Computed values

According to r2SCAN+D3(BJ)-ATM, a monoclinic Sr₂Pd₂In₃(001) slab in C2/m, monoclinic (20.9 Å film) has a calculated band gap of 0.0 eV.
At the hybrid DFT (HSE06) level, a tetragonal Y₂NiZn(110) slab in P4/mmm, tetragonal (9.7 Å film) shows a calculated band gap of 0.0 eV.